At the DFT-r2SCAN level, K3CaHg2F9 (space group P-3m1) shows a hole mass (in the ab plane) of 2.1 m_e and a hole mass (along c) of 2.8 m_e.
At the DFT-r2SCAN level, PbVO2(PO4) (space group P21/c) shows a gap slope with pressure of -43.9 meV/GPa, a computed gap slope with log volume of 3.17 eV, a computed least direct gap slope with log volume of 3.27 eV and a hydrostatic bulk modulus of 72.1 GPa.
According to DFT-r2SCAN, NaAl5Ti2O12 (space group Pbam) has a mean electron mass of 7.60 electron masses.
According to DFT-r2SCAN, Sc4Mg3Au (space group P4/mmm) has a plasma frequency of 3.53 eV, a rms Fermi velocity of 4.11 ×10⁵ m/s, a resistivity times mean free path of 17.4 ×10⁻¹⁶ Ω m², a lowest plasma frequency of 3.22 eV, a highest plasma frequency of 3.68 eV and a resistivity times mean free path along best axis of 15.7 ×10⁻¹⁶ Ω m².
According to DFT-r2SCAN, La3Zn2Al9 (space group Immm) has an electrons per atom (filled shells, La 5d) of 2.6, a band centre from the Fermi level (filled shells, La 5d) of -2.16 eV, an electrons per atom (filled shells, La 4f) of 0.1, a band centre from the Fermi level (filled shells, La 4f) of -1.62 eV, an electrons per atom (filled shells, Zn 3d) of 9.9 and a band centre from the Fermi level (filled shells, Zn 3d) of -7.68 eV.
According to DFT-r2SCAN, Y6P2Se3S (space group C2/m) has a permittivity at 633 nm (ε1) of -1.6 and a permittivity at 633 nm (ε2) of 2.7.
According to r2SCAN+rVV10, BiSb2As (space group R3m) has a volume of 30.8 Å³ per atom.
According to r2SCAN+rVV10, RbNa2InBr4 (space group P2/m) has a hole mass (at 5° from the normal to the ab plane) of 0.52 m_e, a hole mass (along b) of 3.8 m_e and a hole mass (at 5° from a) of 5.1 m_e.